{"compound": "ZrGa2", "space_group": "Cmmm", "method": "r2SCAN", "bulk modulus B [GPa]": 109}
{"compound": "WB2P4", "space_group": "P63mc", "method": "r2SCAN", "bulk modulus B [GPa]": 162}